First-principles data

OH-terminated amorphous Al2O3 (7.2 OH nm⁻²), reaction O-H* + MoCl5 → O-MoCl4* + HCl at a full inhibitor layer of trichloro(propyl)silane (bound by Si(nPr)Cl3 + H* → SiC3H7Cl2* + HCl; 2.7 per nm²), less one molecule per cell,, A = 1.11 nm² per cell by r2SCAN+rVV10 (remark: one patch of a glass that a learned potential made; the slab has a lower form) -> d(H–Cl) of the reacting pair at the TS 1.49 Å, d(Mo–O) of the reacting pair at the TS 1.92 Å, d(O–H) of the reacting pair at the TS 1.27 Å, d(Mo–Cl) of the reacting pair at the TS 2.72 Å
OH-terminated amorphous SiO2 (4.1 OH nm⁻²), reaction O-H* + Si2Cl6 → O-Si(SiCl3)Cl2* + HCl at a full inhibitor layer of (dimethylamino)trimethylsilane (bound by SiMe3(NMe2) + H* → SiC3H9* + C2H7N; 2.8 per nm²), less one molecule per cell,, A = 1.45 nm² per cell by r2SCAN+rVV10 (remark: one patch of a glass that a learned potential made; the slab has a lower form) -> d(H–Cl) of the reacting pair at the TS 1.64 Å, d(Si–O) of the reacting pair at the TS 1.78 Å, d(O–H) of the reacting pair at the TS 1.13 Å, d(Si–Cl) of the reacting pair at the TS 2.60 Å
TiN(111) with a full monolayer of O at the next-layer N lattice sites and 1/3 ML H bonded to O, reaction O-H* + HfCl4 → O-HfCl3* + HCl at a full inhibitor layer of trimethoxy(propyl)silane (bound by Si(nPr)(OMe)3 + H* → SiC5H13O2* + CH4O; 1.8 per nm²), less one molecule per cell,, A = 1.62 nm² per cell by r2SCAN+rVV10 -> d(H–Cl) of the reacting pair at the TS 1.34 Å, d(Hf–O) of the reacting pair at the TS 2.10 Å, d(O–H) of the reacting pair at the TS 1.67 Å, d(Hf–Cl) of the reacting pair at the TS 2.83 Å